First-principles data

p(2×1)-O/Mo(110) (0.5 ML, threefold hollow), C atom (in C4H10N; bonded to 3 H and C; C-C 1.51 Å) of reacted Hf(NEt2)4 (split into C12H30HfN3 (on O) and C4H10N (on Mo)), surface concentration Γ = 0.55 nm⁻² / r2SCAN+rVV10 (remark: other products may be lower) / shortest bond length C-H: 1.09 Å / longest bond length C-H: 1.11 Å / height above the adsorbate-free surface's top heavy atom: 1.7 Å